First-principles data

When ordered In0.25Ga0.25Al0.5Sb (P1) (Cm ordering, 54% unlike pairs) is calculated with PBEsol (remark: doubtful: it includes the strain energy of another functional's geometry), the energy relative to the Cm order with 46% unlike pairs is 1.058 meV/atom.